an independent-particle absorption spectrum (r2SCAN, shifted to HSE06's gap) predicts that As2 Zn1 (space group #14) has a calculated optical absorption edge minus bandgap of 0.13 eV, a Δn(589 nm) of 0.410 and a RI at 589 nm of 3.74.
r2SCANh, of the electrons alone, at long wavelengths predicts that Hf2 O7 Rb1 Ta1 (space group #62) has a refraction index of 1.826 and a birefringence δ of 0.174.